DFT results

When GeSi3O8 in Pmmm (+1.5% shear strain between [001] and [100]) is calculated with PBEsol, the calculated minimum direct energy gap is 3.888 eV.